First-principles data

With r2SCAN meta-GGA, we obtain for L12 ZnPt3 a mean phonon frequency ⟨ω⟩ for Pt atoms of 115 cm⁻¹ and a mean phonon frequency ⟨ω⟩ for Zn atoms of 144 cm⁻¹. Calculations on 4H-gallium selenide with r2SCAN+rVV10 yield a mean phonon frequency ⟨ω⟩ for Ga atoms of 174 cm⁻¹ and a mean phonon frequency ⟨ω⟩ for Se atoms of 153 cm⁻¹. With r2SCAN+rVV10, we obtain for triclinic BaO2F3 (space group P-1, No. 2) a mean phonon frequency ⟨ω⟩ for Ba atoms of 104 cm⁻¹, a mean phonon frequency ⟨ω⟩ for O atoms of 438 cm⁻¹ and a mean phonon frequency ⟨ω⟩ for F atoms of 208 cm⁻¹. With r2SCAN meta-GGA, we obtain for hexagonal Zn2Sc (space group P63/mmc, No. 194) a mean phonon frequency ⟨ω⟩ for Sc atoms of 167 cm⁻¹ and a mean phonon frequency ⟨ω⟩ for Zn atoms of 144 cm⁻¹.